crystal & case & method & remark & r2SCAN TS energy for CO$_{2}$ dissociation relative to the gas-phase molecule and clean surface [eV] \\
\hline
D019 Co$_{3}$Pt & (0001) surface plane & r²SCAN & on (0001), C next to Co and Pt, O to Co, at a higher saddle than the lowest, with the bond at 1.68 Å & 0.30 \\